When silver pertechnetate (001) in I4_1/a (d_slab = 11.1 Å) is calculated with HSE06, the electron affinity χ is 5.63 eV.
When Pb2SSe (11-20) in R-3m (d_slab = 8.5 Å) is calculated with HSE06, the electron affinity χ is 3.23 eV.
When the (010) surface of Ba2LaNbO6 in C2/m (6.1 Å film) is calculated with PBE, the electron affinity χ is 2.35 eV.
We ran PBE on the (010) surface of SnPbSi3CGe4 in Cm (3.9 Å film) and found that its electron affinity χ is 4.27 eV.
When Cd3SeTe2 (010) in Imm2 (d_slab = 20.2 Å) is calculated with PBEsol, the electron affinity χ is 4.41 eV.
We ran HSE06@PBE on niobia (010) in Pmmn (d_slab = 19.3 Å) and found that its electron affinity χ is 3.93 eV. Experiment gives Nb2O5 (phase not stated) an electron affinity of 4.25 eV.
When an ultrathin sheet of GeSb2SeTe3 is calculated with PBE (remark: doubtful), the electron affinity χ is 4.94 eV.
We ran PBE+D3 on an ultrathin sheet of antimony(III) selenide and found that its electron affinity χ is 4.49 eV.
When cubic aluminium nitride (110) in F-43m (d_slab = 18.5 Å) is calculated with r²SCAN, the electron affinity χ is 2.44 eV. When AlN (phase not stated) is measured, the electron affinity is 1.9 eV (clean surface, approximate).
We ran PBEsol on scandium orthotantalate (001) in C2/m (d_slab = 13.0 Å) and found that its electron affinity χ is 3.22 eV.
When an ultrathin sheet of indium monobromide in Cmcm (1-layer-thick film) is calculated with rev-vdW-DF2, the electron affinity χ is 2.67 eV.
We ran PBE+D3(BJ) on a sheet of Hf3S4Se2 in Cm (2 layers) and found that its electron affinity χ is 5.13 eV.